Simulation summary

r2SCAN+U run on Mo2CuF8 in P2/m finished: B0 = 36 GPa
DFT (r2SCAN) run on In3Y2N5 in Cmc2_1 finished: mean atomic volume = 16.5 A^3/atom
r2SCAN+rVV10 run on Ti4Te5 in P-1 finished: density = 6.22 g/cm3, E_hull (compound itself excluded from the hull) = 13 meV atom⁻¹, atomization energy per atom = 4.43 eV atom⁻¹, D(EF) = 0.47 per eV per atom
DFT (r2SCAN) run on SnYNa in P4/nmm finished: B0 = 43 GPa
DFT (r2SCAN) run on RuSi2O6 in P-31m finished: density = 5.37 g/cm3, E_hull (compound itself excluded from the hull) = 175 meV atom⁻¹, atomization energy per atom = 5.87 eV atom⁻¹
DFT (r2SCAN) run on NiSi9 in P-3m1 finished: density = 2.86 g/cm3, E_hull (compound itself excluded from the hull) = 8 meV atom⁻¹, atomization energy per atom = 4.76 eV atom⁻¹, D(EF) = 0.08 per eV per atom
DFT (r2SCAN) run on GaZnNi3MnBaGeAs in P4/nmm (remark: the magnetic order is undecided) finished: largest site-resolved magnetic moment = 3.55 Bohr magnetons, magnetisation μ0M = 0.34 T, abs((N_↑ − N_↓)/(N_↑ + N_↓)) at EF = 46 %, energy change from FM to the most stable non-FM ordering = 1 meV per magnetic atom
DFT (r2SCAN) run on (011) NbTiAs2 surface in P2_1/m finished: work function Φ = 4.62 eV